{"compound": "NaFeO2", "space_group": "C2/m", "method": "DFT (PBEsol)", "formation energy [eV/atom]": -1.4, "measured": "NaFeO2 (phase not stated): formation enthalpy -706.1 kJ/mol, or -1.8296 eV/atom (298.15 K)"}
{"compound": "rhombohedral In5Sb4As", "space_group": "R3m", "method": "PBE+D3(BJ)", "formation energy [eV/atom]": -0.1}
{"compound": "monoclinic Ag2PbO2 (silver plumbite)", "space_group": "C2/c", "method": "revPBE", "remark": "doubtful: it includes the strain energy of another functional's geometry", "formation energy [eV/atom]": -0.5}
{"compound": "tetragonal In5GaP6", "space_group": "P-4m2", "method": "vdW-DF-cx", "formation energy [eV/atom]": -0.2}